Formula, System, Method, In-P Wiberg bond order (bond to the leaving group), Intrinsic atomic orbital charge on the central In [e], Intrinsic atomic orbital charge on the leaving P [e]
the first transition state in the aqueous cleavage of the In-P bond of In(OH)2(H2O)-PH2 (a cluster model of InP) by acid hydrolysis with H3O⁺, "6 further explicit waters, etchant at 1 mol/L, hydrolysis; at this point: H transfer", ωB97M-V/SMD//B3LYP-D4, 0.73, 1.42, -0.03